| Crystal | Symmetry | Method | Formation energy [eV/atom] | experimental value |
|---|---|---|---|---|
| rhombohedral BaAgAl4Si2 | R-3m | r2SCAN | -0.22 | - |
| monoclinic Bi5NiPd10Te7 | Cm | r2SCAN | -0.32 | - |
| Heusler Co2MnSb | Fm-3m | r2SCAN | -0.17 | - |
| cubic stannous tungstate (SnWO4) | P213 | r2SCAN | -2.00 | SnWO4 (phase not stated): formation enthalpy = -1163 kJ/mol (298 K) |
| orthorhombic CuTiRuO6 | Cmmm | r2SCAN | -1.65 | - |
| CaHgSn2P2 | P-3m1 | r2SCAN | -0.46 | - |
| α-pentalithium aluminate | - | r2SCAN | -2.40 | - |
| trigonal TlIn7P8 | P3m1 | r2SCAN+rVV10 | -0.28 | - |
| hexagonal LiCo3B2 | P6/mmm | r2SCAN | -0.08 | - |
| TlRu2O6 | Fd-3m | r2SCAN | -0.95 | - |
| tetragonal Hg2SnSe4 | I-4 | r2SCAN+rVV10 | -0.32 | - |
| tetragonal HfOSe | P4/nmm | r2SCAN+rVV10 | -2.65 | - |
| orthorhombic CeHf2N4 | Pnma | r2SCAN | -1.78 | - |
| MgCdSi2P4 | Pc | r2SCAN+rVV10 | -0.40 | - |
| C15 ZrFe2 | Fd-3m | PBEsol | -0.29 | formation enthalpy = -75 kJ/mol |
| trigonal NiCuAl3 | P-3m1 | r2SCAN | -0.46 | - |